Calculated properties

* tantalum carbosulfide, Nb dopant on a Ta site (Nb_Ta) in a sheet, site fraction 1/14: rev-vdW-DF2 (remark: doubtful: it includes the strain energy of another functional's geometry) substitution energy 0.20 eV
* V6RhCu (Pm-3, cubic), Pt dopant on a Rh site (Pt_Rh), site fraction 1/4: r²SCAN+rVV10 density of states within about 0.4 eV of the Fermi level 1.020 states/eV per atom
* CsGaBiH(11-20) slab (P3m1, trigonal), 6.8 Å thick film: hybrid DFT (HSE06) ionization potential 3.95 eV
* Sn3Ge7Si6 (Cm, monoclinic), Ga dopant on a Ge site (Ga_Ge) (site 2 of 7), site fraction 1/14: TM (remark: doubtful: it includes the strain energy of another functional's geometry) substitution energy 0.10 eV
* calcium monoaluminate (P21/m, monoclinic), Re dopant on an Al site (Re_Al) (site 1 of 2), site fraction 1/8: DSH (remark: doubtful) calculated widest gap near the Fermi level 4.286 eV
* In2SiSTe2 (Fmm2): DFT (PBEsol) density of states within about 0.4 eV of the Fermi level 0.431 states/eV per atom
* MgZrN2(101) slab (I41/amd, tetragonal), 16.0 Å thick film: DFT (PBEsol) ionization potential 4.23 eV
* MgYPt2Si2 (P-3m1, trigonal): DFT (PBEsol) density of states within about 0.2 eV of the Fermi level 0.404 states/eV per atom, shear modulus (Hill average) 57.29 GPa, Young's modulus (Hill average) 150.4 GPa, elastic constant C11 269.7 GPa, elastic constant C12 128.9 GPa, elastic constant C13 82.62 GPa
* Cr2Pd2C, slab model of the (10-11) surface, thickness ≈ 7 Å, indices referred to the ordered cell, Fe substituted for the outermost Cr: DFT (PBEsol) work function 4.80 eV
* Mo3IrPt2(100) slab (P2/m, monoclinic), 14.6 Å thick film: hybrid DFT (HSE06) calculated band gap 0.00 eV
* FrNa2P (Pmmn), (100) surface, 7.4 Å film: hybrid DFT (HSE06) calculated smallest direct gap 0.357 eV
* germanium oxide(010) slab (Pna21, orthorhombic), 14.3 Å thick film: hybrid DFT (HSE06) electron affinity 5.10 eV